Calculated properties

At the harmonic transition-state theory on optB88-vdW//rev-vdW-DF2 level, the I-elimination step SiI3N(C(CH3)(NCH3))(CH3)(ad) → SiI2N(C(CH3)(NCH3))(CH3)(ad) + I(ad) on the Co/Si termination of CoSi2(110) (remark: the same calculation in rev-vdW-DF2 missed its lab check on barriers; the saddle has no imaginary mode on a rigid slab; DFT didn't follow the whole path) shows a log10 of the backward rate constant in site⁻¹ s⁻¹ at 300 °C and unit coverages of -7.6 and a log10 of the reactive sticking coefficient at 300 °C of -0.1.